{"compound": "Y4MnN5 (yttrium manganese nitride)", "space_group": "C2/m, #12", "method": "r2SCAN meta-GGA", "formation enthalpy [eV/atom]": -1.68}